DFT results

We ran r²SCAN on Ir₄Si₅ (P4̄c2) and found that its 5d orbital population per Ir atom (occupied states) is 8.1, its mean energy of the filled iridium 5d states measured from the valence band edge is -4.09 eV, its 3p orbital population per Si atom (occupied states) is 2.6 and its mean energy of the filled silicon 3p states measured from the valence band edge is -4.75 eV. We ran r²SCAN on CaC2-type LaC₂ and found that its ε_2 at 0.5 eV excluding the intraband (Drude) term is 12, its ε_2 at 0.75 eV excluding the intraband (Drude) term is 3.7, its ε_2 at 1 eV excluding the intraband (Drude) term is 1.6, its ε_2 at 1.25 eV excluding the intraband (Drude) term is 1.0, its ε_2 at 1.5 eV excluding the intraband (Drude) term is 0.71 and its ε_2 at 2 eV excluding the intraband (Drude) term is 0.37. When K₂NiTe₂ (Immm) is calculated with r2SCAN+rVV10, the E_hull is 36 meV/atom, the E_coh is 3.14 eV/atom, the D_calc is 4.27 g/cm^3 and the ΔE_f with SOC is -0.777 eV/atom. We ran r2SCAN+rVV10 on La₆ZnSe₅ (C2/m) and found that its La 5d projected DOS at the Fermi level (states/eV per La atom) is 0.68, its La 4f projected DOS at the Fermi level (states/eV per La atom) is 0.14, its Zn 3d projected DOS at the Fermi level (states/eV per Zn atom) is 0.014 and its Se 4p projected DOS at the Fermi level (states/eV per Se atom) is 0.075. We ran r²SCAN on Ni₁₂InSn₃ (P4/mmm) and found that its Ni 3d projected DOS at the Fermi level (states/eV per Ni atom) is 0.76, its In 5s projected DOS at the Fermi level (states/eV per In atom) is 0.098, its In 5p projected DOS at the Fermi level (states/eV per In atom) is 0.078, its Sn 5s projected DOS at the Fermi level (states/eV per Sn atom) is 0.041 and its Sn 5p projected DOS at the Fermi level (states/eV per Sn atom) is 0.088. When Sr₂Pd₃GaAl₄ (P4̄m2) is calculated with r²SCAN, the Sr 4d projected DOS at the Fermi level (states/eV per Sr atom) is 0.66, the Pd 4d projected DOS at the Fermi level (states/eV per Pd atom) is 0.24, the Ga 4s projected DOS at the Fermi level (states/eV per Ga atom) is 0.037, the Ga 4p projected DOS at the Fermi level (states/eV per Ga atom) is 0.37 and the Al 3p projected DOS at the Fermi level (states/eV per Al atom) is 0.66. We ran r²SCAN on LaMg₈ (I4/mmm) and found that its R at λ = 450 nm is 72 %, its R at λ = 550 nm is 79 %, its R at λ = 633 nm is 76 % and its R at λ = 650 nm is 76 %. We ran r2SCAN+rVV10 on LaCrTe₃ (Pnma) and found that its electron density-of-states effective mass is 3.3 mₑ, its N_c at room temperature is 1.5e+20 per cm³, its energy separation to the next conduction band of the same spin is 0.00 eV, its hole effective mass m_h* is 0.54 mₑ, its m_dh* is 0.81 mₑ and its effective density of states in the valence band at room temperature is 1.8e+19 per cm³. We ran HSE06 on EuY₂Se₄ (Pnma) and found that its calculated E_g (direct) is 1.74 eV. When CsRbSiSeS₂ (C2/m) is calculated with r2SCAN+rVV10, the electron density-of-states effective mass is 1.4 mₑ, the N_c at room temperature is 4.2e+19 per cm³, the splitting between the lowest and second-lowest conduction bands is 0.57 eV, the hole effective mass m_h* is 3.5 mₑ, the m_dh* is 3.3 mₑ and the effective density of states in the valence band at room temperature is 1.5e+20 per cm³. We ran r2SCAN + SOC on PbTh(AsO₄)₂ (C2/m) and found that its VB spin splitting is 0.00 meV, its valence-band spin-splitting constant is 0.00 eV Å, its spin splitting of the conduction band is 0.00 meV and its CB spin-splitting coefficient α is 0.00 eV Å. When Sc₄MgRh₂ (R3̄m) is calculated with r²SCAN, the CIELAB lightness is 69, the a* value is 6, the CIELAB b* is -3 and the CIE 1976 a,b chroma is 6. We ran r2SCAN+rVV10 on LaYPTe (R3m) and found that its R at λ = 450 nm is 29 %, its R at λ = 550 nm is 26 %, its R at λ = 633 nm is 28 % and its R at λ = 650 nm is 27 %. When Nd₅Ni₆In₁₁ (Cmmm) is calculated with r²SCAN, the 5d orbital population per Nd atom (occupied states) is 2.3, the normalized first moment of the occupied Nd 5d projected density of states about E_F is -2.36 eV, the 3d orbital population per Ni atom (occupied states) is 8.9, the normalized first moment of the occupied Ni 3d projected density of states about E_F is -1.81 eV, the 5s orbital population per In atom (occupied states) is 1.1 and the normalized first moment of the occupied In 5s projected density of states about E_F is -6.02 eV. We ran r2SCAN+rVV10 on Li₂PbOsCl₈ (P1̄) and found that its average net Bader charge per Li atom is 0.90 e, its average net Bader charge per Pb atom is 1.36 e, its average net Bader charge per Os atom is 1.52 e and its average net Bader charge per Cl atom is -0.59 e. We ran r²SCAN on Sc2NiAuC (P4/mmm) and found that its average net Bader charge per Sc atom is 1.69 e, its average net Bader charge per Ni atom is -0.04 e, its average net Bader charge per Au atom is -1.63 e and its average net Bader charge per C atom is -1.70 e.